DFT results

Formula & Space group & Case & Functional & Remark & Result & observed \\
\hline
W3PdGe2Si3 & Fmm2 & - & PBE & - & density ρ 11.10 g/cm³; average nearest-neighbor distance 2.635 angstrom; unit-cell parameter a 4.614 angstrom; lattice parameter b 13.93 angstrom; c 8.262 angstrom; avg. distance from Ge to its 10 NNs 2.714 angstrom & - \\
AlGa$_3$InP$_2$As$_3$ & No. 8 & - & r²SCAN+D3(BJ) & doubtful: it includes the strain energy of another functional's geometry & ΔE$_f$ -0.47 eV per atom & - \\
Ge$_5$SiN$_8$ & No. 82 & O on the N site (next to 2 Ge and 1 Si), 6.25% O-doped & r²SCAN & - & unit-cell parameter a 6.853 angstrom; c 6.672 angstrom; ⟨d⟩ from the doped site to its 3 NNs 1.975 angstrom; change in average atomic volume 1.833 % & - \\
In$_2$AsSb & No. 156 & - & PBEsol & - & average volume per atom 31.4 Å³ per atom & - \\
alpha-Sn & Fd-3m & (110) surface, 11.5 Å film, hydrogen-capped & PBE & doubtful: it includes the strain energy of another functional's geometry & surface energy γ relative to the bulk crystal and gas-phase H$_2$ 0.493 J/m2 & - \\
NbTaC$_2$(010) & No. 12 & 7.9 Å slab & PBEsol & - & specific surface energy 3.58 J/m2 & - \\
ZrTiN & Pmn21 & (100) surface, 7.9 Å film & PBE & - & specific surface energy 2.23 J/m2 & - \\
MnSbS$_2$Br(010) & No. 12 & 3.8 Å slab & PBE & - & net magnetic moment μ 1.00 μB per atom & - \\
Ga$_2$LiNaTe$_4$ & No. 82 & - & PBEsol & doubtful & electron effective mass m* 0.22 m_e & - \\
MoWS$_3$Se & No. 156 & Sb on the Mo site, 1 of 4 replaced & PBE+D3(BJ) & - & unit-cell parameter a 3.245 angstrom; c 12.19 angstrom; ⟨d⟩ from the doped site to its 6 NNs 2.600 angstrom; change in average atomic volume 3.442 % & - \\
SnHfS$_2$Se$_2$ & No. 156 & As on the Se site (next to 3 Sn), 1 of 8 replaced & r²SCAN+rVV10 & - & calculated maximum bandgap in the neighbourhood of the Fermi energy 0.672 eV; calculated electronic gap between occupied and empty levels 0.000 eV & - \\
zinc blende GaP(110) & No. 216 & 9.7 Å slab & r²SCAN & - & specific surface energy 0.92 J/m2 & surface energy 1.5 J/m² (single crystal, (110) face, indentation bend fracture) \\
BiSbTe3 & - & sheet & PW91 & - & ionization energy 5.14 eV & - \\
TiZrPb$_2$O$_6$ & No. 44 & - & PBEsol & - & enthalpy of mixing ΔH$_{mix}$ from the Amm2 end members PbZrO$_3$ and PbTiO$_3$ 5.294 meV per atom & - \\
CdAs & Pbca & (001) surface, 8.0 Å film & LDA & - & specific surface energy 0.54 J/m2 & - \\
VMoN2 & P63/mmc & (10-10) surface, 12.1 Å film & PBE & - & specific surface energy 2.48 J/m2 & - \\
CSi3 & C2/m & - & PBEsol & - & electronic DOS in a window of about ±0.4 eV centered on the Fermi energy 0.167 states/eV per atom & - \\
Mg2AuAgZn2 & P-6m2 & Al substituting for Zn (next to 3 Au), 1 in 12 & PBE & - & electronic DOS in a window of about ±0.4 eV centered on the Fermi energy 0.269 states/eV per atom & - \\
ScInS$_3$ & No. 194 & neutral vacancy on the Sc sublattice, vs. pure elements, 30 atoms/cell & PBE & doubtful & formation energy E$_f$ 7.41 eV & - \\
Sn$_4$Cu(010) & No. 68 & 6.0 Å slab & PBE+D3(BJ) & doubtful: it includes the strain energy of another functional's geometry & specific surface energy 0.56 J/m2 & - \\
AlGa$_3$As$_3$Sb(010) & No. 8 & 6.1 Å slab & PBEsol & - & average nearest-neighbor distance 2.480 angstrom; slab thickness between the outermost nuclei 4.858 angstrom; separation of the closest pair of atoms 2.437 angstrom & - \\
ZnPbO$_2$ & No. 129 & neutral vacancy on the O sublattice (next to 4 Pb), 32-atom supercell & PBEsol & - & average displacement of first-nearest-neighbor atoms away from the defect site -0.088 angstrom; greatest distance moved by any host atom 0.140 angstrom & - \\
NbScC$_2$(11-20) & No. 166 & 9.6 Å slab & PBEsol & doubtful: it includes the strain energy of another functional's geometry & specific surface energy 3.12 J/m2 & - \\
ScInGa2O6 & P3m1 & neutral O vacancy (next to 4 Ga), 30-atom cell & PBEsol & - & average displacement of first-nearest-neighbor atoms away from the defect site 0.011 angstrom; greatest distance moved by any host atom 0.354 angstrom & - \\
CoFe$_3$ & No. 123 & - & PBE & - & unit-cell parameter a 4.036 angstrom; c 2.841 angstrom & - \\
BiLiO$_3$(11-20) & No. 167 & 10.8 Å slab & PBE+D3(BJ) & doubtful: it includes the strain energy of another functional's geometry & specific surface energy 1.39 J/m2 & - \\
Pt2Si & P-62m & (10-10) surface, 16.9 Å film & PBEsol & - & electron work function 5.21 eV & Pt2Si (I4/mmm): work function 5.6 eV (approximate mid-value of reported values) \\
MnFe2 & P-3m1 & - & PBE & - & net magnetic moment μ 1.66 μB per atom & - \\
MnCoGe2 & C2/m & - & PBEsol & - & separation of the closest pair of atoms 2.328 angstrom & - \\
Hf$_2$SSe$_2$Te & No. 156 & (0001) biaxial strain ε$_∥$ = +1.2%, ordered-cell indexing & LAK & - & electronic DOS in a window of about ±0.4 eV centered on the Fermi energy 0.123 states/eV per atom & - \\
RuZrSr$_2$O$_6$ & No. 87 & - & SevenNet-0 (machine-learned potential) & - & ΔE$_f$ -2.53 eV per atom & - \\
W2SSeTe2 & #156 & P_{S} defect, 1 out of 4 & r²SCAN+rVV10 & doubtful: the moment doesn't fit the electron count, so bands are partly filled on this k-mesh & total spin magnetic moment of the cell 0.558 μB; maximum local spin moment 0.082 μB & - \\